Computed values

Within MACE-MPA-0 (machine-learned potential), the (110) orthorhombic BaS<sub>3</sub>V surface [Cmc2<sub>1</sub>] (11.5 Å thick layer) (remark: doubtful) is found to have a surface energy of 0.27 J m⁻².